Computed values

Q: What does r2SCAN give for PtPdNi$_{2}$ (space group R3m)?
A: The total magnetic moment per atom is 0.58 Bohr magnetons per atom.

Task: estimate the HISS result for Cd$_{2}$CuP$_{2}$O$_{8}$ (space group P-1).
Answer: total magnetic moment per atom 0.08 Bohr magnetons per atom